According to SCAN0, Mg4ZnS3Se2 [R3m] (-0.5% biaxial strain in the (0001) plane) has a calculated band gap of 4.29 eV.